Q: What does PET-MAD-S 1.6 (machine-learned potential) give for barium aluminum sulfide (BaAl₂S₄) (P4/nbm, #125)?
A: The bulk modulus is 35 GPa.

Q: What does DFT-HSE06 give for ordered Mg₀.₂₅Cd₀.₇₅Te₀.₅Se₀.₅ (Cmm2, #35)?
A: The bulk modulus is 44 GPa.

Q: What does SevenNet-l3i5 (machine-learned potential) give for Ca₅MgTe₄S₂ (C2/m, #12)?
A: The bulk modulus is 42 GPa.

Task: estimate the DFT-PBEsol result for AgCuAl₄ (P3m1, #156).
Answer: bulk modulus 99 GPa

Q: What does SevenNet-l3i5 (machine-learned potential) give for Mg₈Au₃Bi₂ (Cmmm, #65)?
A: The bulk modulus is 43 GPa.

Task: estimate the DFT-r2SCAN result for La₄PdPtN₄ (Cmmm, #65).
Answer: bulk modulus 122 GPa

Task: estimate the DFT-PBEsol result for Ti₂Mo₃Si₄ (P2₁/c, #14).
Answer: bulk modulus 200 GPa

Task: estimate the DFT-PBEsol result for NbPtAg4 (P2/m).
Answer: bulk modulus 160 GPa